| Crystal | Space group | Case | Theory | Energy relative to the R3 order with 46% unlike pairs [meV/atom] |
|---|---|---|---|---|
| Mg₂HfGeO₆ | R3 | R3 site ordering, fraction of unlike pairs = 23% | PBEsol | 61.94 |